DFT results

We ran PBEsol on Lu substituting for Pb in PbSe2 (space group I4/mcm) (1 in 8) (remark: doubtful) and found that its energy of substitution is -2.77 eV.

We ran LDA on Pb$_{In}$ (next to 3 Cu, 3 In and 8 Ni) in Cu3 In4 Ni5 (space group P3m1) (1 in 12) (remark: doubtful: it includes the strain energy of another functional's geometry) and found that its energy of substitution is 1.01 eV.

When I$_{Te}$ in Pb4 S1 Se2 Te1 (space group P2/m) (1 in 4) is calculated with r²SCAN+rVV10, the energy of substitution is 0.15 eV.

When As$_{Ge}$ in Bi1 Ge2 Ti5 (space group Fmmm) (1 in 8) is calculated with HSE06, the energy of substitution is -0.91 eV.